Computed values

compound & case & method & remark & result \\
\hline
aluminum-doped Hf0.5Zr0.5O2, monoclinic P21/c polymorph, 6.25% cation-site substitution, 1.56% of O sites vacant as compensation & film constrained in plane to the (111) net of the polar phase, biaxially strained by -2%, own lowest-energy orientation, alloy modeled by one Hf15Zr15Al2O63 SQS & r2SCAN+rVV10 & the monoclinic phase is strongly distorted & mean Z* of Al 3.31 e; mean Z* of Hf 5.13 e; mean Z* of Zr 5.25 e; mean Z* of O -2.58 e \\
calcium- and titanium-codoped wurtzite AlN, with 16.7% and 16.7% of cation sites occupied, respectively & (0001) epitaxial film, 0% biaxial strain, alloy modeled by one Al32Ca8Ti8N48 SQS & r2SCAN+rVV10 & - & mean BEC of Al perpendicular to c 2.67 e; mean BEC of Al along c 2.78 e; mean BEC of Ca perpendicular to c 2.21 e; mean BEC of Ca along c 2.29 e; mean BEC of Ti perpendicular to c 3.39 e; mean BEC of Ti along c 3.58 e \\
w-Al0.67Sc0.33N:Lu with Lu at 2.08% of cation sites & unstressed, disorder represented by a single Al31Sc16LuN48 quasirandom cell & r2SCAN+rVV10 & - & mean BEC of Al perpendicular to c 2.64 e; mean BEC of Al along c 2.77 e; mean BEC of Sc perpendicular to c 3.00 e; mean BEC of Sc along c 3.26 e; mean BEC of Lu perpendicular to c 2.78 e; mean BEC of Lu along c 2.86 e \\
tetragonal (P42/nmc) HfO2 with Al on 12.5% of the cation sites and compensating vacancies on 3.12% of the O sites & clamped to the polar phase's (111) plane at +2% biaxial strain, in its own lowest orientation, one quasi-random Hf28Al4O62 cell & r2SCAN+rVV10 & the tetragonal cell is distorted, and is tetragonal only on average & mean Z* of Al 3.09 e; mean Z* of Hf 5.09 e; mean Z* of O -2.50 e \\